First-principles data

Crystal, System, Theory, Remark, Harm. freq. [cm^-1], Band position with Morse anharmonic correction [cm^-1], Vibrational wavenumber in the harmonic approximation with hydrogen exchanged for deuterium [cm^-1]
α-cristobalite SiO2(101) with 4.9 single silanols per nm², "band of the O-H stretch of OH bonded to Si and Sn (one mode per cell) at the reacting site before the step Sn-O-H* + HfCl4 → Sn-O-HfCl3* + HCl (earlier: SnCl4 binds at O-H and loses Cl as HCl, then H2O replaces the grafted group's Cl with OH, releasing HCl (three times)), 1.6 nm² cell", r2SCAN+rVV10, such values missed their lab check in r2SCAN+rVV10, 3704, 3515, 2696